Simulation summary

With hybrid DFT (HSE06), we obtain for MgScIr2Ga2 (11-20) (P-3m1) (6.5 Å slab) a work function of 4.43 eV. Calculations on the (110) surface of Pt3Ag7 (Pmm2) (9.2 Å film) with DFT (r2SCAN) yield a work function of 4.80 eV. With DFT (PBEsol), we obtain for Rh2Zn (001) (I4/mmm) (5.5 Å slab) a work function of 5.20 eV. With hybrid DFT (HSE06), we obtain for Mo2O3 (10-11) (R-3c) (9.7 Å slab) a work function of 3.90 eV. With hybrid DFT (HSE06), we obtain for a (11-20)-oriented slab of LaAuAs (thickness ≈ 9 Å, indices referred to the ordered cell, Ni substituted for the outermost Au) (remark: doubtful: this k-mesh is coarse for a metal) a work function of 3.06 eV. Calculations on L21 Rh2CuSn (110) (6.5 Å slab) with r2SCAN+SOC yield a work function of 4.75 eV. Calculations on a (110)-oriented slab of MnCo2Al (~10 Å thick, outermost Al replaced by Zn) with DFT (PBEsol) yield a work function of 4.83 eV. Calculations on Co2NiAl4 (11-20) (R3m) (5.4 Å slab) with DFT (r2SCAN) yield a work function of 4.23 eV. Calculations on the (100) surface of HfMn2P2 (I4/mmm) (7.6 Å film) with r2SCAN+rVV10 (remark: doubtful: the run may have ended in a false, metastable or unconverged electronic or spin state) yield a work function of 4.41 eV. With hybrid DFT (HSE06), we obtain for SrAuAg (11-20) (P-6m2) (4.7 Å slab) a work function of 3.78 eV. With BLYP, we obtain for the (100) surface of LuAu4 (I4/m) (9.9 Å film) a work function of 4.05 eV. With DFT (r2SCAN), we obtain for MgTiIrGa (110) (F-43m) (15.3 Å slab) a work function of 3.99 eV. With DFT (r2SCAN), we obtain for Ti3Fe2Pd (110) (P4/mmm) (8.1 Å slab) a work function of 4.34 eV. With DFT (PBEsol), we obtain for Ti5Ru4Zn (101) (P4/mmm) (9.0 Å slab) a work function of 3.82 eV. With DFT (PBEsol), we obtain for the (110) surface of VCo3Ga2 (P4/mmm) (7.6 Å film) a work function of 4.71 eV. Calculations on ZrTaIr2 (110) (P4/mmm) (4.2 Å slab) with DFT (r2SCAN) yield a work function of 4.07 eV. Calculations on the (11-20) surface of TiPdGe (P63mc) (8.4 Å film) with v2-sregTM yield a work function of 4.42 eV. Calculations on Hf2CSn (11-20) (R3m) (4.9 Å slab) with DFT (r2SCAN) yield a work function of 3.47 eV. With hybrid DFT (HSE06), we obtain for Hf2IrCo2 (100) (P4/mbm) (9.9 Å slab) a work function of 3.25 eV. With DFT (PBEsol), we obtain for Mn3Si (001) (Pmmn) (8.5 Å slab) (remark: doubtful) a work function of 4.72 eV. With PBEsol+SOC, we obtain for a (0001)-oriented slab of Fe7Ni2 (approximately 7 Å thick, {111} in cubic notation) a work function of 4.13 eV. With optB86b-vdW, we obtain for a (110) film of SrLaAgIn (about 8 Å thick) a work function of 3.33 eV. With DFT (r2SCAN), we obtain for Ti4Nb3 (110) (I4/mmm) (6.9 Å slab) a work function of 4.59 eV. Calculations on a (010)-oriented slab of TiW2NbO8 (thickness ≈ 10 Å, indices referred to the ordered cell, Se substituted for the outermost O) with DFT (r2SCAN) yield a work function of 4.81 eV. With DFT (r2SCAN), we obtain for Te substituting for S (site 2 of 4) in a sheet of TaMo3S4Se4 (substituted fraction x = 1/12) (remark: doubtful) a work function of 5.49 eV. Calculations on Rh2NiAl3 (110) (P4/mmm) (8.4 Å slab) with DFT (PBEsol) yield a work function of 4.88 eV. Calculations on LaZnSi (11-20) (P-6m2) (16.7 Å slab) with DFT (PBEsol) yield a work function of 3.57 eV. Calculations on the (10-11) surface of Pt2Cu (R-3m) (11.6 Å film) with hybrid DFT (HSE06) yield a work function of 5.49 eV. With DFT (PBEsol), we obtain for the (11-20) surface of CoPt2Ni4 (R3m) (5.2 Å film) a work function of 4.87 eV. Calculations on the (010) surface of RuNi5 (Pmmn) (11.2 Å film) with HISS yield a work function of 4.03 eV. Calculations on CaIrGaAl (001) (C2/m) (21.3 Å slab) with DFT (PBEsol) yield a work function of 3.98 eV. With DFT (r2SCAN), we obtain for L21 YAg2In (110) (4.9 Å slab) a work function of 3.75 eV.